cubic Zr26N27 (zirconium nitride) (space group Fm-3m, cubic), (100) surface / DFT-LDA / surface energy 1.66 J/m²
wurtzite magnesium telluride, (20-21) surface / r2SCAN meta-GGA (remark: may be polar) / surface energy 0.49 J/m²
PtSi2 (space group Fm-3m), (111) surface / r2SCAN meta-GGA / surface energy 0.85 J/m²
rhombohedral Ta-W-Mo compound TaW2Mo2 (space group R-3m, rhombohedral), (10-10) surface / r2SCAN meta-GGA / surface energy 3.45 J/m²